Crystal; Symmetry; Case; experiment; Method; Remark; Result
TiLi2Al; No. 225; -; -; DFT-PBE; -; cell volume per atom 14.9 Å³/atom
WPtS4; P-6m2; -; -; DFT (r2SCAN); -; DOS near E_F (about ±0.2 eV) 0.476 states/eV per atom
Zn5S3Se2; R3m; at 1 GPa; -; DFT-PBEsol; without LO-TO splitting; top zone-centre optical mode 338 cm⁻¹
Sc2PbSnO6; No. 148; -; -; DFT-PBEsol; -; heat of formation -2.44 eV per atom
Sc3Ga2N5; R-3m; -; -; DFT-PBE; doubtful: it includes the strain energy of another functional's geometry; heat of formation -1.17 eV per atom
GaAl2As3; No. 156; -0.8% uniaxial strain parallel to [1-100]; -; GFN1-xTB (tight binding); -; "strain energy 0.356 meV/atom; σ (uniaxial, tension positive) -0.626 GPa"
Mg4TiSnO8; No. 216; +4.5% shear deformation between [110] and [001]; -; DFT-PBEsol; -; "strain energy 6.460 meV/atom; shear stress 4.215 GPa"
PbZrO3; No. 99; -; PbZrO3 (Pbam): density 8.3 g/cm³; DFT-PBE; -; "a 4.152 Å; lattice parameter c 4.315 Å; mass density 7.734 g/cm^3; average nearest-neighbor distance 2.141 Å; d_min(Pb–any atom) 2.566 Å"
SrTiO2Se; No. 25; -; -; SevenNet-0 (machine-learned potential); -; softest optical mode frequency at q = 0 (negative if unstable) -115.8 cm⁻¹
VWO5; No. 31; -; -; MACE-MPA-0 (machine-learned potential); -; softest optical mode frequency at q = 0 (negative if unstable) 34.74 cm⁻¹
CrMoN2; No. 194; -; -; DFT (r2SCAN); -; DOS near E_F (about ±0.2 eV) 0.621 states/eV per atom
Ge2Si3; C2/m; -; -; GFN1-xTB (tight binding); without LO-TO splitting; top zone-centre optical mode 435 cm⁻¹
wurtzite MgO; No. 186; -; MgO (Fm-3m): band gap 7.83 eV; mBJ; -; calculated energy gap 5.59 eV
HfSnS4; -; nanosheet, uniaxially strained by +3% along a shortest lattice vector; -; DFT-PBEsol; -; E_vac − E_CBM 6.23 eV
high quartz (SiO2); -; biaxially strained by +1.5% in the (10-10) plane; -; DFT-PBEsol; doubtful; harmonic average of the effective mass of holes over crystal directions 2.937 m0
W2SSe3; P3m1; -; -; r2SCAN+D3(BJ); -; cell volume per atom 19.8 Å³/atom